Simulation summary

crystal, system, theory, remark, defect level (+1/0) above E_V of a-InGaZnO4 [eV]
defect complex of C_O and H near the interface of amorphous SiO2 on amorphous InGaZnO4, 2.5 Å into the amorphous InGaZnO4 from interface 2, r2SCAN, one site in one model; one charge is only metastable; the glass itself may hold the carrier; includes a wider rearrangement of the stack; its depth differs with its charge; the same calculation in HSE06 missed its lab check, 2.02